PBEsol run on Zr30BeIn4Bi18N (10-11) surface (P31m, #157) finished: surface energy = 1.31 J/m2
r²SCAN+rVV10 run on GdAg8Hg15ZnB7Se32 (P1, #1) finished: volume = 23.8 Å³/atom